{"compound": "interfacial P replacing Al in the CSL-matched interface of NiAl(110) with a two-layer graphene stack", "system": "preferred site, 1 solute/1.04 nm², 9:20 surface cells, twisted by 30°, graphene strained by 0.8% and -1.2% in plane", "method": "r2SCAN+rVV10", "remark": "an idealized interface, with no sites tried inside the graphene", "minimum P-Ni distance from the solute [Å]": 2.34, "minimum P-Al distance from the solute [Å]": 2.88, "Bader charge of solute P [e]": -0.60, "P solute Voronoi volume [Å3]": 14.8}